First-principles data

According to DFT-r2SCAN, Sn₃C₄ (C2/m) has a density of 6.480 g/cm³, a mean distance to the nearest neighbour of 1.809 Å, a lattice constant a of 15.09 Å, a lattice constant b of 3.467 Å, a lattice constant c of 8.576 Å and a β of the conventional cell of 112.6 °.